Calculated properties

## amorphous indium-zinc oxide (1:5 In:Zn), Zn atom (bonded to 4 O; 3.60 Å from the defect) at an O vacancy (charge 0; the missing O was bonded to 1 In and 3 Zn; nearest metals Zn at 1.6 Å, Zn at 2.1 Å, Zn at 2.3 Å, In at 2.6 Å and Zn at 3.3 Å)
LAK on r2SCAN geometries results
remark: such values missed their lab check; a learned potential made the glass
⁶⁷Zn NMR quadrupolar coupling parameter C_Q: 18.4 MHz

## amorphous In-Ga-Zn oxide (In:Ga:Zn = 2:1:3), Zn atom (bonded to 4 O; 2.55 Å from the defect) at interstitial H (charge +1; as a hydroxyl; nearest metals Zn at 2.4 Å, Zn at 2.5 Å, Zn at 2.6 Å, Ga at 2.9 Å and Zn at 3.2 Å)
HSE06 on r2SCAN geometries results
remark: such values missed their lab check; a learned potential made the glass; includes a lasting rearrangement of the glass
⁶⁷Zn NMR quadrupolar coupling parameter C_Q: 11.6 MHz